First-principles data

| crystal | system | method | remark | effective correlation energy U [eV] |
|---|---|---|---|---|
| N on O's site in amorphous Ga-Zn oxide (Ga:Zn = 1:5) | at an O site originally bonded to Ga at 1.82 Å, Zn at 1.96 Å, Zn at 2.02 Å, Zn at 2.38 Å | HSE06 (relaxed in HSE06) | a learned potential made the glass; not checked against measurements, and a related check on crystals missed; one site in one model | 0.27 |